DFT results

Compound  Symmetry  measured  Theory  Bulk modulus [GPa]
perovskite ferrous titanate  -  FeTiO3 (ilmenite, R-3): bulk modulus = 177 GPa (K' fixed at 4, high-pressure X-ray diffraction)  r2SCAN+U  216
tetragonal RuLa<sub>4</sub>  I4<sub>1</sub>/amd, no. 141  -  DFT (r2SCAN)  31
cubic Cu<sub>44</sub>Sr<sub>7</sub>As<sub>23</sub>  Fm-3m, no. 225  -  DFT (r2SCAN)  96
orthorhombic NbNi<sub>2</sub>BO<sub>6</sub>  Pnma, no. 62  -  r2SCAN+U  194
WPd6Au  P4/mmm  -  DFT (r2SCAN)  200
monoclinic PtPd<sub>4</sub>Mo  P2/m, no. 10  -  DFT (r2SCAN)  217
cubic AlFe<sub>4</sub>Hf  F-43m, no. 216  -  DFT (r2SCAN)  136
rhombohedral AlIn<sub>2</sub>Au<sub>4</sub>Sr  R-3m, no. 166  -  DFT (r2SCAN)  64
orthorhombic Sc<sub>4</sub>CP<sub>2</sub>  Pbam, no. 55  -  DFT (r2SCAN)  106
orthorhombic PdNiZnO<sub>4</sub>  Imma, no. 74  -  r2SCAN+U  176
monoclinic Au<sub>4</sub>Sr  C2/m, no. 12  -  DFT (r2SCAN)  80
tetragonal GaAu<sub>4</sub>Mg<sub>5</sub>  P4/mmm, no. 123  -  DFT (r2SCAN)  82
orthorhombic Bi<sub>2</sub>ZnBa<sub>2</sub>  Ibam, no. 72  -  r2SCAN+rVV10  33
tetragonal spinel lithium zinc niobate  -  -  DFT (r2SCAN)  125
La3Y3Al22  Cm  -  DFT (r2SCAN)  77
monoclinic Zn<sub>3</sub>Ag<sub>2</sub>Mg<sub>2</sub>  C2/m, no. 12  -  DFT (r2SCAN)  70